Computed values

Mo/N-terminated β-Mo2N(001) with adsorbed MoO2Br by rev-vdW-DF2 → shortest bond from adsorbate Mo to surface Mo 2.73 Å, shortest bond from adsorbate Br to surface Mo 2.70 Å, shortest bond from adsorbate O to surface Mo 2.00 Å, Mo-Br bond length within the adsorbate 2.57 Å, longest Mo-O bond length within the adsorbate 1.83 Å
Mo(C6H6)(CO)2 on Mo(110) with 11.4 preadsorbed O atoms per nm², 1.75 nm² cell by rev-vdW-DF2 (remark: the layer rearranges into a higher form than its reference, and a lower one may exist; the layer has a lower arrangement that the search missed) → shortest bond from adsorbate Mo to surface Mo 2.60 Å, shortest bond from adsorbate C to surface Mo 2.03 Å, shortest bond from adsorbate O to surface Mo 2.16 Å, longest Mo-C bond length within the adsorbate 2.42 Å, longest C-C bond length within the adsorbate 1.42 Å, longest C-O bond length within the adsorbate 1.34 Å